According to HSE06 with spin-orbit coupling where it matters, averaged at 300 K, over all directions, Ga5As3Te3 (Cm) (carriers: holes) has a HSE06 mean hole effective mass m_h* of 0.29 m_0. At the HSE06 with spin-orbit coupling where it matters, averaged at 300 K, over all directions level, ZnSnSbAs (Cc) shows a HSE06 mean hole effective mass m_h* of 0.18 m_0. According to HSE06 with spin-orbit coupling where it matters, averaged at 300 K, over all directions, Cu2GeTe2Se (Cmc21) has a HSE06 mean hole effective mass m_h* of 0.62 m_0. At the HSE06 with spin-orbit coupling where it matters, averaged at 300 K, over all directions level, Cd2ZnSe3 (cadmium zinc selenide) (Cc) (carriers: holes) shows a HSE06 mean hole effective mass m_h* of 0.70 m_0. According to HSE06 with spin-orbit coupling where it matters, averaged at 300 K, over all directions, BaBiSe3 (barium bismuth selenide) (P212121) has a HSE06 mean hole effective mass m_h* of 0.87 m_0.